{"compound": "reconstructed F-terminated a-SiO2 surface", "system": "one impact of a neutral 15 eV Ar atom, incident along the normal, aimed at a point 0.1 Å from the highest atom, which is F, on a line that passes 0.10 Å from F 0.8 Å above the top and 1.02 Å from Si 0.4 Å below the top, slab at 0 K, depths below the host's highest atom, negative above it", "method": "r2SCAN molecular dynamics", "remark": "one trajectory, not a mean; a learned potential made the glass", "depth z of the projectile 111.8 fs into the simulation [Å]": -1.14, "depth z of the projectile 153.2 fs into the simulation [Å]": -0.73, "depth z of the projectile 279.1 fs into the simulation [Å]": 0.34, "depth z of the projectile 405.1 fs into the simulation [Å]": 1.40, "depth z of the projectile 573.1 fs into the simulation [Å]": 2.66, "depth z of the projectile 699.1 fs into the simulation [Å]": 2.72}
{"compound": "fluorinated m-HfO2(-111) (18.3 F/nm²)", "system": "one impact of a neutral 25 eV He atom, normal incidence, aimed 0.1 Å from the highest Hf atom, on a line passing 0.54 Å from an F 1.8 Å above the top and 0.10 Å from an Hf at the top, slab at 0 K, depths below the host's highest atom, negative above it", "method": "r2SCAN molecular dynamics", "remark": "one trajectory, not a mean", "depth z of the projectile 0.4 fs into the simulation [Å]": -4.50, "depth z of the projectile 2.2 fs into the simulation [Å]": -3.85, "depth z of the projectile 4.1 fs into the simulation [Å]": -3.20, "depth z of the projectile 6.2 fs into the simulation [Å]": -2.57, "depth z of the projectile 7.2 fs into the simulation [Å]": -2.35, "depth z of the projectile 9.4 fs into the simulation [Å]": -2.12}